DFT results

r2SCAN+rVV10 predicts that SrHg3 in #127 has an atomic volume of 26.9 Å³ per atom.
r2SCAN+rVV10 with independent particles and r2SCAN+rVV10's gap, where absorption reaches 1 per μm gives Ge2As2Te in #9 (remark: by direct transitions alone, 0.56 eV above the indirect gap) a photon energy at which the absorption coefficient reaches 1 μm⁻¹ of 0.99 eV.
PBEsol, harmonic gives CaCu2P2 in I4/mmm (element: Cu) a PBEsol frequency of the lowest zone-center optical mode (imaginary given as negative) of -53 cm^-1, a highest Γ-point phonon frequency without LO-TO splitting (PBEsol) of 373 cm^-1, a PBEsol-calculated frequency of the lowest-lying cell-doubling phonon (negative for an unstable mode) of 33 cm^-1, a PBEsol frequency of the most unstable phonon mode (negative, or 0 if no mode is unstable) of -53 cm^-1 and a PBEsol highest phonon frequency ω_max of 373 cm^-1.
r2SCAN+rVV10 gives hexagonal Sb2Te in P-3m1 a negative of the ratio of the real to the imaginary part of the permittivity at 633 nm of 0.22 and a power reflection coefficient at 633 nm of 72 %.
r2SCAN+rVV10 predicts that RbAuBr3 in #12 has a me* of 0.21 m₀.
DFT-PBE gives CaZn4Al8 in I4/mmm a total magnetic moment per atom of 0.00 Bohr magnetons per atom.
DFT-r2SCAN predicts that PdHg2 in #123 has a r2SCAN square-wire resistivity ρ (w = 8 nm, T = 300 K) of 32.3 μΩ-cm.
r2SCAN+rVV10 predicts that ordered PbBr0.5Cl1.5 in #11 has a density of 6.27 g/cm³, a decomposition energy ΔEd (compound minus competing phases) of 2 meV atom⁻¹ and an E_coh of 3.31 eV atom⁻¹.
DFT-HSE06 gives TlAlS2 in #119 a calculated direct band gap of 3.02 eV.
DFT-r2SCAN predicts that shandite-type Pd3Pb2S2 has a ΔEf of -0.48 eV atom⁻¹.
DFT-r2SCAN predicts that Sb4O5Br2 in P21/c has a ΔEf of -1.27 eV atom⁻¹.
r2SCAN+rVV10 gives Sr5Cu6ThO12 in #12 an atomic volume of 13.1 Å³ per atom.
r2SCAN, of the electrons alone, at long wavelengths gives Na2HfO3 in C2/m a Δn of 0.169 and a refractive index of 1.808.
DFT-PBEsol gives TaVP in #62 (wavelength: 450, thickness: 10) a chroma √(a*² + b*²) of 3, an integrated solar absorptance A_sol of an optically flat surface of 39 %, a visible light transmittance of a film 10 nm thick of 20 %, a width of the hyperbolic energy window of 0.00 eV and a variation of reflectance R with polarisation at 450 nm of 5 points.
r2SCAN+rVV10 predicts that NaLaGeSe4 in P21 has a ΔEf of -1.29 eV atom⁻¹.
DFT-r2SCAN predicts that Fe3GaC in R-3m has a square root of the Fermi-surface average of v_F² of 1.71 10⁵ m/s and a squared plasma energy (ħω_p)² of the majority spin channel less that of the minority channel of 0.0 eV².
r2SCAN+rVV10 gives ThScIn2Sn4 in #123 a maximum phonon frequency ω_max at the Gamma point (no NAC) of 167 cm^-1, a lowest optic-mode frequency ω_opt,min of 59 cm^-1 and an in-phase vibration frequency of Sc and its periodic replicas of 130 cm^-1.
r2SCAN, from the optical spectrum gives PtInGa in #216 a Drude plasma frequency of 8.06 eV.
DFT-r2SCAN gives Ac3Ir in P-3m1 a calculated VBM–CBM gap of 0.00 eV.
r2SCAN+rVV10 predicts that AlB5P6O24 in #81 has a static dielectric constant of 3.9.
DFT-HSE06 predicts that Bi4Ga2Se9 in C2/m has a calculated direct band gap of 1.85 eV and a calculated energy gap including spin-orbit interaction of 1.01 eV.
DFT-HSE06 gives Rb2AgScF6 in #148 a calculated VBM–CBM gap of 5.30 eV.
r2SCAN+rVV10 gives Li2GeO3 (lithium metagermanate) in #36 a total magnetic moment per atom of 0.00 Bohr magnetons per atom.
DFT-r2SCAN gives Na2Sb4O7 in #15 a me* of 1.18 m₀.
DFT-r2SCAN predicts that BaVO3F in #62 has a density of 4.98 g/cm³, a decomposition energy ΔEd (compound minus competing phases) of 38 meV atom⁻¹ and an E_coh of 5.83 eV atom⁻¹.
DFT-r2SCAN predicts that Be3PdS4 in #131 has a density of 3.51 g/cm³, a decomposition energy ΔEd (compound minus competing phases) of 17 meV atom⁻¹ and an E_coh of 4.43 eV atom⁻¹.
the Bethe-Salpeter equation (on r2SCAN's bands) predicts that BaHSCl in #12 has a total oscillator strength of the first bright excitonic transition of 0.19 per nm³, a singlet–triplet energy gap ΔEST of 353.3 meV, a BSE-calculated electron–hole binding energy of the lowest-lying spin-singlet exciton of 1.520 eV and an energy offset ΔE of the lowest optically bright exciton from the lowest singlet state of 304 meV.
DD-r2SCANH with spin-orbit coupling predicts that Cs2MgSiO4 in #82 has an energy by which the lowest direct gap exceeds the band gap with the DD-r2SCANH functional of 0.00 eV.
r2SCAN+rVV10 with independent particles and HSE06's gap, where absorption reaches 1 per μm predicts that BC2N in #38 (remark: by direct transitions alone, 0.27 eV above the indirect gap) has a photon energy at which the absorption coefficient reaches 1 μm⁻¹ of 1.82 eV.
r2SCAN, from the optical spectrum predicts that In2Sn2Te5 in #164 has a Drude plasma frequency of 1.53 eV.
DFT-HSE06 predicts that MgGa2As2Se2S2 in #164 has a calculated VBM–CBM gap of 1.26 eV.
phonons alone in r2SCAN, at 300 K gives YbGaSn in #194 an electronic mean free path ℓ at T = 300 K calculated with r²SCAN of 17.5 nm.